DFT-r2SCAN predicts that oxygen vacancy near the a-SiO2/a-InGaZnO4 interface (model 2) (z = 2.3 Å into a-InGaZnO4 (z = 0 at interface 1), bonding neighbors: 1 Ga, 1 In, 1 Zn) (remark: one site in one model; a metastable level in HSE06; the glass itself may hold the carrier; includes a wider rearrangement of the stack; the same calculation in HSE06 missed its lab check) has an ε(+1/0) − E_VBM, a-InGaZnO4 of 1.23 eV.